Calculated properties

According to DFT-r2SCAN, Mn3FeSi4 in R3, no. 146 has a magnetic polarization J of 0.91 T and a spin polarization ratio at the Fermi level of -53 %.
At the r²SCAN+rVV10 level, NdSmGeI2 in P3m1 shows a volume of 34.7 A^3/atom.
At the DFT-r2SCAN level, Rb4PbPa3O12 in Im-3m, no. 229 shows a Pa 6d orbital occupancy per atom of 1.7, a barycentre of the filled part of the Pa 6d band referenced to the Fermi energy of -2.58 eV, a Pa 5f orbital occupancy per atom of 1.5, a barycentre of the filled part of the Pa 5f band referenced to the Fermi energy of -1.51 eV, an O 2p orbital occupancy per atom of 4.7 and a barycentre of the filled part of the O 2p band referenced to the Fermi energy of -1.55 eV.
According to DFT-r2SCAN, Pd15Cu4Ag in P4/mmm, no. 123 has a Pd 4d orbital occupancy per atom of 9.3, a barycentre of the filled part of the Pd 4d band referenced to the Fermi energy of -2.59 eV, a Cu 3d orbital occupancy per atom of 9.8, a barycentre of the filled part of the Cu 3d band referenced to the Fermi energy of -2.03 eV, an Ag 4d orbital occupancy per atom of 9.8 and a barycentre of the filled part of the Ag 4d band referenced to the Fermi energy of -4.33 eV.